Calculated properties

With DFT-HSE06, we obtain for Mo at the Mg position in orthorhombic MgSiN2 (space group Pna2_1, #33) (on 1 of 8 sublattice sites) a lattice parameter a of 5.242 Å, a unit cell dimension b of 6.557 Å, a c lattice constant of 4.954 Å, an average distance from the impurity site to the 4 nearest atoms of 2.202 Å and a lattice volume change on a per-atom basis of 0.687 %.
With TM, we obtain for Pb at the Ti position in Al2Ti6O (space group Fm-3m, #225) (on 1 of 24 sublattice sites) (remark: doubtful: it includes the strain energy of another functional's geometry) a substitution energy of 2.7 eV.